Calculated properties

Within r2SCAN meta-GGA, a neutral Rh-on-Ni antisite in YRh4NiGa2 (space group P4/mmm) (32-atom cell, from the pure elements) is found to have an E_f of 0.7 eV. Ge_Si (site 2 of 3) in orthorhombic yttrium iridium gold silicide Y2Ir3AuSi4 (space group C222) (sublattice concentration 1/12) was studied in DFT (PBEsol), where its ΔE_sub equals 0.7 eV. hexagonal Fe3Cr3GeAs2 (space group P-62m) was studied in PBEsol+DMFT, where its largest persistent d-electron local moment in the paramagnet equals 2.324 Bohr magnetons and its largest unscreened (instantaneous) d-shell local moment equals 2.908 Bohr magnetons. Within HSE06 hybrid DFT, a (100)-oriented tetragonal intermetallic LaPtPdGa2 surface (space group P4/nmm) (t_film = 6.5 Å) is found to have a calculated band-gap energy of 0.0 eV. As substituting for Ge in Rb2CdGe (space group Cmcm) (1 in 8) was studied in r2SCAN meta-GGA, where its lattice parameter a equals 10.99 Å, its lattice constant b equals 8.477 Å, its unit cell dimension c equals 6.367 Å, its avg. dopant–NN distance (2 neighbors) equals 2.652 Å and its atomic volume change ΔΩ/Ω0 equals -0.765 %. Within HSEsol+SOC, a thin film exposing the (001) face of yttrium platinum silicide Y2PtSi (around 7 Å in thickness, indices relative to the ordered structure's axes, outermost Y exchanged for Lu) is found to have a DOS within ~0.2 eV of EF of 0.252 states/eV per atom. Within DFT (PBEsol), neutral V_Rh (site 1 of 3) in tetragonal intermetallic Y4Rh3Pt (space group P4/mmm) (pure-element reservoirs, 32-atom supercell) is found to have an E_f of 1.6 eV. Within PBEsol+SOC, PuCu2Si2 (space group I4/mmm) (remark: not the ground state) is found to have a DOS within ~0.2 eV of EF of 1.478 states/eV per atom, a max. atomic spin moment ms of 4.488 Bohr magnetons and a largest orbital moment magnitude on any atom of 2.736 Bohr magnetons. I_At in cubic ThFr2At6 (space group Fm-3m) (sublattice concentration 1/24) was studied in DFT (PBEsol), where its ΔE_sub equals -0.4 eV. A (101) slab of tetragonal FeIn2Se4 (iron indium selenide) (space group I-42m) (t_film = 15.4 Å) was studied in HSE06 hybrid DFT, where its calculated band-gap energy equals 1.5 eV. Within HSE12, Pb8S2Te5Se (space group P2/m) (remark: doubtful: it includes the strain energy of another functional's geometry) is found to have a Pb4SSe3–Pb4STe3 mixing energy (R-3m endmembers as reference) of 5.128 meV per atom. trigonal lanthanum bismuth selenide La3BiSe2 (space group P-3m1) was studied in r2SCAN meta-GGA, where its lattice parameter a equals 4.464 Å, its unit cell dimension c equals 10.82 Å, its density equals 6.964 g/cm^3, its avg. NN distance rNN equals 3.120 Å and its minimum nearest-neighbour distance equals 3.091 Å. Co4Pt3Ni (space group Immm) was studied in MACE-MPA-0 (machine-learned potential), where its lowest ω_opt(Γ) (< 0 if imaginary) equals 87.01 cm⁻¹. Within HSE06 hybrid DFT, BaAg4Zn (space group P-6m2) is found to have a DOS within ~0.4 eV of EF of 0.328 states/eV per atom. Within PET-OMat-S (machine-learned potential), Zr_Er in C15 Pt2Er (sublattice concentration 1/8) (remark: not the ground state) is found to have a ΔE_sub of 1.0 eV. Sn_Ti in C54-titanium disilicide (sublattice concentration 1/12) was studied in r2SCAN-L (remark: doubtful: it includes the strain energy of another functional's geometry), where its ΔE_sub equals 4.9 eV.